{"formula": "gaseous MoClBr", "case": "name: bromochloromolybdenum", "xc": "r²SCAN-D4//ωB97X-D3(BJ)", "remark": "not checked against measurements", "vertical ionization energy [eV]": 8.53, "adiabatic ionization energy [eV]": 8.41, "vertical electron affinity [eV]": 1.80, "adiabatic electron affinity [eV]": 2.44, "anion vertical detachment energy [eV]": 2.75}
{"formula": "quartz (silicon dioxide)", "sg": "P3_221", "case": "O_{i} center, net spin moment: 1 μB for charge -1, 0 μB for charge -2, metastable defect configuration for charge -1", "xc": "HSE06 + one-dimensional multiphonon theory", "remark": "the repulsion is overstated; depends on where the coupling is taken; such values missed their lab check badly, and real capture can be far faster", "direct multiphonon capture cross-section at 300 K (electron capture at charge -1) [cm²]": 2.3e-21, "direct multiphonon capture cross-section at 150 K (electron capture at charge -1) [cm²]": 3.4e-23, "direct multiphonon capture cross-section at 450 K (electron capture at charge -1) [cm²]": 2.1e-20, "direct multiphonon capture coefficient at 300 K (electron capture at charge -1) [cm³/s]": 3.8e-14, "activation energy of the capture cross-section near 300 K (electron capture at charge -1) [eV]": 0.15}
{"formula": "vitreous HfSiO4", "case": "one He atom, at the migration bottleneck of one glass model, inside a ring with 3 Hf, 4 Si and 7 O members, centred 1.92 Å from the nearest atom before gas insertion, tightest contact 2.16 Å from guest He to host O", "xc": "r²SCAN on r²SCAN+rVV10 geometries", "remark": "not checked against measurements; a learned potential made the glass", "barrier to permeation (highest point of the easiest path through the glass, relative to the free gas) [eV]": 0.76, "barrier to diffusion (highest point of the easiest path through the glass, relative to the lowest site) [eV]": 0.77}
{"formula": "clean Mo(110) surface versus an a-SiO2 surface with 4.1 OH groups per nm²", "case": "initial uptake of MoO2Br2 with no inhibitor, partial pressure of the precursor: 10 Pa", "xc": "transition-state theory on rev-vdW-DF2//r²SCAN+rVV10 (no better than guessing on published processes)", "remark": "this method missed its lab check on sticking probabilities; first steps on ideal surfaces, not a film's selectivity; one patch of a glass that a learned potential made; the limits are for a further step that takes 1 s or no time; the slab has a lower form; this approach missed its lab check on selectivity; uptake on Mo(110) may be too high", "lower limit of log10 of the uptake rate on Mo(110) over that on SiO2 (250 °C)": 3.4, "lower limit of log10 of the uptake rate on Mo(110) over that on SiO2 (400 °C)": 3.8, "lower limit of log10 of the uptake rate on Mo(110) over that on SiO2 (550 °C)": 4.0, "upper limit of log10 of the uptake rate on Mo(110) over that on SiO2 (250 °C)": 6.5, "upper limit of log10 of the uptake rate on Mo(110) over that on SiO2 (400 °C)": 6.2, "upper limit of log10 of the uptake rate on Mo(110) over that on SiO2 (550 °C)": 6.0}
{"formula": "gas-phase dissociative ionization e⁻ + MoO2(Me-amd) → MoO2 + Me-amd⁺ (rearranged) + 2 e⁻", "case": "Me-amd: N,N'-dimethylacetamidinato", "xc": "B2GP-PLYP-D3(BJ)//ωB97X-D3(BJ)", "remark": "not checked against measurements", "thermochemical threshold energy at 0 K [eV]": 13.38}
{"formula": "bare Mo(110) slab", "case": "MoO2Cl2 adsorbed on a full inhibitor layer of trimethoxy(propyl)silane (bound by Si(nPr)(OMe)3 → SiC5H13O2* + CH2O* + ½ H2; 2.0 per nm²), less one molecule per cell,, A = 1.54 nm² per cell", "xc": "r²SCAN+rVV10", "shortest distance from the molecule's O to the surface's Mo [Å]": 2.04, "shortest distance from the molecule's Mo to the surface's Mo [Å]": 2.45, "height of the precursor's Mo above the undisturbed layer's top heavy atom [Å]": -3.2, "net Bader charge of the adsorbed molecule [e]": -2.03}
{"formula": "Rh on Pt's site in free-standing monolayer 1T-PtSe2", "xc": "DFT-HSE06", "remark": "such sites, shapes and spins missed their lab check", "Bader charge of the Rh atom (charge -1) [e]": 0.32}
{"formula": "dissociation of adsorbed CH3N(CH2)CH2CH2N(CH3)CH3 into adsorbed CH3N(CH)CH2CH2N(CH3)CH3 and H on the Al/Co-terminated CoAl(110) surface", "xc": "rev-vdW-DF2", "C-H distance in the transition state (breaking bond) [Å]": 1.64, "magnitude of the transition state's imaginary frequency (rigid slab) [cm-1]": 750, "net Bader charge on the adsorbate in the transition state [e]": -0.65, "zero-point correction to the forward barrier [eV]": -0.12}
{"formula": "tetragonal (P42/nmc) HfO2 with Sn on 6.25% of the cation sites and uncompensated vacancies on 1.56% of the O sites", "case": "stress-free, one quasi-random Hf30Sn2O63 cell", "xc": "r²SCAN+rVV10", "remark": "the tetragonal cell is distorted, and is tetragonal only on average", "effective coordination number of Sn": 4.7, "mean bond length of Sn [Å]": 2.097, "effective coordination number of Hf": 6.5, "mean bond length of Hf [Å]": 2.128, "effective coordination number of O": 3.3, "mean bond length of O [Å]": 2.128}
{"formula": "adsorbed CH2CH on Rh(111) with preadsorbed C at 4.0 atoms/nm²", "case": "in-plane cell area 1.01 nm²", "xc": "rev-vdW-DF2", "shortest bond from adsorbate C to surface Rh [Å]": 2.06, "C-H bond length within the adsorbate [Å]": 1.10, "C-C bond length within the adsorbate [Å]": 1.46}
{"formula": "gas-phase dissociation Mo(NtBu)2Me⁻ → Mo(NtBu)2 + CH3⁻", "xc": "ωB97M-V//ωB97X-D3(BJ)", "remark": "not checked against measurements; a ground state's spin is unsure", "dissociation energy at 0 K [eV]": 4.16}
{"formula": "NaCl-type AlN with Er substituting 50% of the cations", "case": "fully relaxed Al24Er24N48 supercell, one special quasi-random structure", "xc": "r²SCAN+rVV10", "effective coordination number of Al": 4.6, "mean bond length of Al [Å]": 2.038, "effective coordination number of Er": 5.6, "mean bond length of Er [Å]": 2.335, "effective coordination number of N": 4.5, "mean bond length of N [Å]": 2.148}
{"formula": "O vacancy that has trapped two H in amorphous InGaZnO4", "case": "E_F at the CBM, chemical potentials referenced to ½O2 and ½H2", "xc": "HSE06 (relaxed in HSE06)", "remark": "a learned potential made the glass; not checked against measurements", "standard deviation over sites of the formation energy (charge +2) [eV]": 0.40}
{"formula": "process e⁻ + GeCl(NH2)2 → GeCl(NH2)⁻ + NH2 (DEA, gas phase)", "xc": "r²SCAN-D4//ωB97X-D3(BJ)", "remark": "not checked against measurements", "thermochemical threshold energy at 0 K [eV]": 0.86}
{"formula": "transition structure for the gas-phase insertion reaction between TiBr4 and SiCl2 to give Ti(SiBrCl2)Br3", "case": "on the S = 0 spin surface", "xc": "ωB97X-D3(BJ)", "magnitude of the imaginary frequency [cm-1]": 138, "Ti-Cl distance (additional bond between the two reactants) [Å]": 2.54, "Ti-Cl Mayer bond order (additional bond between the two reactants)": 0.54, "total Hirshfeld charge on the first reactant's atoms [e]": -0.01}
{"formula": "one Ag atom on free-standing pristine hexagonal bilayer SiO2", "xc": "r²SCAN+rVV10", "remark": "this method missed its lab check", "binding energy (at its deepest site, against the free atom, positive if bound) [eV]": 0.42, "energy relative to the free atom (at the transition state for passing through) [eV]": 0.26, "energy relative to bulk Ag (at its deepest site) [eV]": 2.74, "energy relative to bulk Ag (at the transition state for passing through) [eV]": 3.43}
{"formula": "Si3N4/Al0.25Ga0.75N system (polar Al0.25Ga0.75N orientations)", "case": "N vacancy (charge -1; 1.4 Å into the amorphous Si3N4 from the interface at the N face (000-1) of Al0.25Ga0.75N; nearest its centre are Si at 1.0 Å, Si at 1.7 Å and Si at 2.0 Å) in a stack", "xc": "PBEsol on HSE06 geometries", "remark": "atoms' shifts narrowly missed their lab check; one small model of the interface", "initial-state N 1s binding-energy shift caused by the defect (one atom 2.7 Å from the defect's centre, the higher in value of 2 sorts there) [eV]": -0.12, "initial-state Si 2p binding-energy shift caused by the defect (one atom 3.0 Å from the defect's centre) [eV]": -0.22, "initial-state N 1s binding-energy shift caused by the defect (one atom 3.1 Å from the defect's centre, the 3rd highest in value of 3 sorts there) [eV]": -0.77, "initial-state N 1s binding-energy shift caused by the defect (one atom 3.1 Å from the defect's centre, the 2nd highest in value of 3 sorts there) [eV]": -0.52, "initial-state N 1s binding-energy shift caused by the defect (one atom 3.1 Å from the defect's centre, the highest in value of 3 sorts there) [eV]": -0.07, "initial-state Si 2p binding-energy shift caused by the defect (one atom 3.1 Å from the defect's centre) [eV]": -0.60}
{"formula": "gallium(III) phosphide", "case": "Cl_{P} center, +2 charge state, 1 × 10²⁰ defects per cm³, at 300 K within the relaxation time approximation, excluding scattering by free carriers", "xc": "HSE06 (partly with r²SCAN force constants) + T-matrix and Boltzmann transport", "remark": "the same calculation in r2SCAN missed its lab check on dopants that give free carriers; the defect's scattering is probably a little low", "phonon frequency (below which 50% of the heat is carried) [THz]": 1.4, "phonon mean free path (below which 50% of the heat is carried) [nm]": 620}
{"formula": "SiO2 on Si(001) under 1.5% biaxial tension", "case": "O atom (bonded to 2 Si at 1.60 to 1.62 Å with an angle of 149°; 4.3 Å from the defect's centre; 4.2 Å into the amorphous SiO2 from the interface) at interstitial H (charge -1; 5.3 Å into the amorphous SiO2 from the interface) in a stack", "xc": "HSE06 ΔSCF", "remark": "atoms' shifts narrowly missed their lab check; one small model of the interface", "core-level O 1s binding-energy shift (relative to the mean line inside the amorphous SiO2 without the defect) [eV]": -0.79}
{"formula": "bulk solid CaF2", "sg": "Fm-3m", "case": "etch reaction CaF2(s) + 2 Hhfac(g) → Ca(hfac)2(g) + 2 HF(g)", "xc": "RPBE//r²SCAN+rVV10", "remark": "only r2SCAN+rVV10 has a lab check's verdict", "overall reaction energy per atom removed [eV]": 1.85}
{"formula": "reaction Ti(N(CH3)2)(NH)* → Ti(N(CH3)2)N* + H* on N/Ti-terminated TiN(100)", "xc": "RPBE//rev-vdW-DF2", "remark": "the barrier may be too low, as DFT didn't follow the whole path", "activation barrier from the adsorbed reactant [eV]": 1.02}
{"formula": "gas-phase ion-pair formation e⁻ + IrCp(cod) → IrCp⁻ + cod⁺ + e⁻", "case": "cod: 1,5-cyclooctadiene", "xc": "PBE0-D3(BJ)//ωB97X-D3(BJ)", "remark": "not checked against measurements", "thermochemical threshold energy at 0 K [eV]": 12.55}
{"formula": "wurtzite GaN with Mg on 25% of the cation sites and Sn on 25% of the cation sites", "case": "stress-free, one quasi-random Ga24Mg12Sn12N48 cell, single domain", "xc": "DFT-PBEsol", "remark": "the same calculation in r2SCAN+rVV10 missed its lab check; the gap is narrow, which makes responses unsure", "piezoelectric constant d33 [pm/V]": 6.3, "piezoelectric constant d31 [pm/V]": -2.9, "piezoelectric constant d15 [pm/V]": -5.2, "piezoelectric constant d33,f of a clamped film (along c) [pm/V]": 4.40}
{"formula": "the gas-phase abstraction AlCl3 + CH3 → AlCl2 + CH3Cl", "xc": "transition-state theory with Eckart tunneling on r²SCAN-D4//ωB97X-D3(BJ)", "log10 of the rate constant in cm³ molecule⁻¹ s⁻¹ (100 °C, high-pressure limit)": -28.1, "log10 of the rate constant in cm³ molecule⁻¹ s⁻¹ (200 °C, high-pressure limit)": -24.2, "log10 of the rate constant in cm³ molecule⁻¹ s⁻¹ (300 °C, high-pressure limit)": -22.0, "log10 of the rate constant in cm³ molecule⁻¹ s⁻¹ (400 °C, high-pressure limit)": -20.5}